Calculated properties

| crystal | symmetry | system | method | computed band gap [eV] | observed |
|---|---|---|---|---|---|
| In4BP4As | Imm2 | - | DFT (PBEsol) | 0.00 | - |
| Cu$_{2}$O$_{5}$Zn$_{3}$ | Imm2, orthorhombic | - | DFT (r2SCAN) | 0.00 | - |
| Co3Mn2S2 | R-3m | -4.5% biaxial strain in the (0001) plane | DFT (PBE) | 0.00 | - |
| B$_{2}$CNi$_{2}$Tb | I4/mmm, tetragonal | - | DFT (LDA) | 0.00 | - |
| Ni4In3Al3 | P2/m | +2.4% uniaxial strain along [100] | DFT (PBE) | 0.00 | - |
| LaRu4P12 | Im-3 | -1.6% biaxial strain in the (111) plane | DFT (r2SCAN) | 0.00 | unstrained LaRu4P12 (filled skutterudite, Im-3): band gap 0 eV (a metal, no gap) |
| AlN$_{2}$W | P3m1, trigonal | - | rSCAN | 0.00 | - |
| GeO$_{6}$SiSn | Cc, monoclinic | - | SCAN | 3.34 | - |
| SiO2 | P6222 | - | DFT (LDA) | 5.63 | SiO2 (amorphous, fused silica): band gap 9.0 eV (298 K) |
| Ge$_{2}$O$_{8}$SiZr | C2, monoclinic | - | HSE06@PBE | 6.17 | - |
| HfO$_{4}$Si | C2/m, monoclinic | - | HSEsol | 6.52 | HfO4Si (amorphous): band gap 6.0 eV |
| Pt3Ni5Si8 | Cm | - | DFT (LDA) | 0.00 | - |
| C$_{5}$Hf$_{2}$Mo$_{3}$ | R$\bar{3}$m, rhombohedral | - | DFT (PBEsol) | 0.00 | - |
| MoReSe$_{4}$ | - | 2D sheet, under an in-plane biaxial strain of -1.5% | DFT (r2SCAN) | 0.00 | - |
| BiCl$_{4}$Cu | C2/m, monoclinic | - | PBE+D3(BJ) | 0.65 | - |
| Cl$_{6}$Mg$_{2}$Zn | C2/m, monoclinic | +2% equibiaxial strain in (100), other strain components zero | DFT (LDA) | 4.26 | - |